{"compound": "untwisted (0°) bilayer CdCl₂ in the AbC BcA registry", "system": "anion positions in capital letters, lowest atomic plane first", "method": "rev-vdW-DF2", "remark": "not checked against measurements", "energy relative to AbC AbC stacking [meV per unit cell]": 0.41, "interlayer spacing between the facing atomic planes [Å]": 2.975, "interlayer shear mode of rigid layers [cm-1]": 15.9, "interlayer breathing mode of rigid layers [cm-1]": 31.5}
{"compound": "amorphous indium gallium zinc oxide with an atomic ratio of In:Ga:Zn = 1:3:2", "system": "In atom (bonded to 5 O; to 6 O without the defect; 3.82 Å from the defect) at an O vacancy holding two H (charge 0; as two H on metals; the missing O was bonded to 1 Ga and 3 Zn; nearest metals Zn at 1.7 Å, Zn at 2.0 Å, Ga at 2.3 Å, Zn at 2.9 Å and Ga at 3.2 Å)", "method": "r2SCAN meta-GGA", "remark": "such values missed their lab check, which had only other elements; a learned potential made the glass", "quadrupole coupling C_Q of ¹¹⁵In [MHz]": 222, "field-gradient asymmetry η": 0.76}
{"compound": "elemental silicon (Si)", "system": "defect pair of a Te substitutional and an Au substitutional, charge 0, spin 1/2, about Cs symmetry, nucleus: Au with 3 Si at 2.35 to 2.38 Å and 1 Te at 2.75 Å, part of the defect and with the most spin", "method": "HSE06 hybrid DFT", "remark": "transition-metal guests' couplings missed their lab check; the orbital term is left out, and may be large", "isotropic ¹⁹⁷Au hyperfine coupling a [MHz]": -45.3, "axial ¹⁹⁷Au hyperfine coupling b (A∥ = a + 2b) [MHz]": 20.6}
{"compound": "an O vacancy near the interface of amorphous Al2O3 on amorphous SiO2", "system": "0.5 Å into the amorphous Al2O3 from interface 2, total charge 0, reaction: the O vacancy + H2 → 2 H on its cations", "method": "r2SCAN meta-GGA", "remark": "one path at one site in one model; the reactants have a lower arrangement; only H's modes are counted; not checked against measurements", "zero-point correction to the forward barrier (with hydrogen) [eV]": -0.024, "zero-point correction to the forward barrier (with deuterium) [eV]": -0.017, "zero-point correction to the reverse barrier (with hydrogen) [eV]": -0.029, "zero-point correction to the reverse barrier (with deuterium) [eV]": -0.021, "zero-point correction to the reaction energy (with hydrogen) [eV]": 0.005, "zero-point correction to the reaction energy (with deuterium) [eV]": 0.004}
{"compound": "hydroxylated (101) face of α-cristobalite SiO₂ with 4.9 OH nm⁻² present as single silanols", "system": "band of the skeletal bend at N bonded to two C and Hf (mixed with the Hf-N stretch of N bonded to two C and Hf; rock of CH3 bonded to N; one mode per cell) at the reacting site after the step O-H* + HfCp(NMe2)3 → O-Hf(NMe2)3* + CpH, A_cell = 1.6 nm²", "method": "r²SCAN+rVV10", "remark": "the product may have lower forms", "share of the named motion in the band [%]": 39}
{"compound": "CH₃CH₂OH* → CH₃CHOH* + H* step on the (0001) facet of Ru precovered with 1.3 COD per nm²", "system": "1.59 nm² cell, cod: 1,5-cyclooctadiene", "method": "harmonic transition-state theory on RPBE//rev-vdW-DF2", "log10 of the backward rate constant in s⁻¹ (300 °C, per site at unit coverages)": 6.5}
{"compound": "Zn-on-Hf substitutional defect near the amorphous HfO₂/amorphous In₃GaZn₂O₈ heterointerface", "system": "2.0 Å from interface 1 in a-HfO₂, coordinated by 8 O", "method": "HISS", "remark": "one site in one model; a metastable level in HSE06; involves a charge at which the stack's own anions bond to each other; not converged with the cell's size; the same calculation in HSE06 missed its lab check", "transition level above valence band of amorphous In3GaZn2O8 (+2/+1) [eV]": 2.36}
{"compound": "surface step Al(CH₃)₃I* → Al(CH₃)₂I* + CH₃* on aluminum/copper-terminated θ-CuAl₂(101)", "method": "RPBE//rev-vdW-DF2", "activation barrier from the adsorbed reactant [eV]": 0.70}
{"compound": "tetragonal ruthenia (RuO₂)", "space_group": "#136", "system": "rutile-type, tension parallel to [110] (other stress components fully relaxed)", "method": "r2SCAN meta-GGA", "remark": "run without spin, though a magnetic state lies lower at the highest stress", "stiffness of the softest long-wavelength acoustic wave (at 2.5% tensile strain) [GPa]": 30.9}
{"compound": "vacuum-separated Hf₀.₅Zr₀.₅O₂ (201) slab containing 8 cation planes and constructed from the antipolar orthorhombic structure (space group Pbca)", "system": "6 H₂O adsorbed on each side of the slab per 75 Å² cell, Hf and Zr on alternating planes, indexed to a 10.0 × 5.2 × 5.1 Å bulk cell", "method": "one-shot HSE06 on r²SCAN+rVV10 orbitals and geometries", "remark": "not checked against measurements; some molecules are loosely bound and turn easily; sensitive to the arrangement of H", "change in ionisation energy from the bare film (from the bulk band edge, mean of both faces) [eV]": 0.40}
{"compound": "P substituting for Si at the coincidence interface of tetragonal MoSi₂(110) with TiN(001)", "system": "A = 1.06 nm² per solute, coincidence lattice of 6:12 surface meshes, azimuthal rotation 1.7°, TiN strained by 2.7% and -3.8%", "method": "r2SCAN meta-GGA", "remark": "this method missed its lab check; an idealized interface, with no sites tried inside the TiN", "Rice-Wang change in the work of separation per solute atom (negative if embrittling) (solute on the TiN fracture surface) [eV]": 1.51, "change in the work of separation per area (solute on the TiN fracture surface) [J/m²]": 0.23}
{"compound": "Ti-O bond breaking by F⁻(aq) in TiO₂ modeled as a TiF₃-OTi(OH)₃ cluster", "system": "3 additional explicit water molecules, 1 M etchant, pathway in which the metal first binds the incoming group", "method": "r²SCAN-D4/SMD//B3LYP-D4", "remark": "this method missed its lab check; includes the metal's uptake of water; the metal may hold too few waters; forms with a further bridge, which can be much lower, were left out", "Gibbs energy of the product complex relative to the separated reactants (25 °C) [kJ/mol]": -51.3}